Computed values

| crystal | space group | case | functional | remark | result |
|---|---|---|---|---|---|
| Al3ZnAu4Sr2 | P-4m2 | silver-for-gold substitution (site 2 of 3), 25% Ag | HSE06 | - | DOS within ~0.4 eV of E_F 0.426 states/eV per atom |
| BiAuPd14 | P4/mmm | - | N12 | - | DOS within ~0.4 eV of E_F 1.399 states/eV per atom |
| SrBaPBr | R3m | - | PET-OMat-S+D3(BJ) (machine-learned potential) | - | V/N 33.8 Å^3/atom |
| Ni4GdAs2 | P42/mnm | - | MS1 | - | DOS within ~0.4 eV of E_F 0.742 states/eV per atom; spin polarisation of the electronic states near the Fermi level -6.76 %; highest spin magnetic moment among all atomic sites 6.882 μB |
| Bi2OSF2 | Pmc21 | antimony-for-bismuth substitution (7-fold site), 1 in 8 | r2SCAN | - | calculated maximum bandgap in the neighbourhood of the Fermi energy 2.881 eV; calculated ε(lowest unoccupied) − ε(highest occupied) 2.881 eV |
| Sn3InAg2Zr2 | Fmmm | - | PET-OMat-S (machine-learned potential) | - | K_0 80 GPa |
| ScPd4As2 | P42/mnm | (001) surface, 10.0 Å film | HSE06 | - | DOS within ~0.2 eV of E_F 0.360 states/eV per atom |
| CoZr2Sc | Pnma | (110) surface plane, 7.6 Å film | HSE06 | doubtful: it includes the strain energy of another functional's geometry | γ_surf 1.77 J/m² |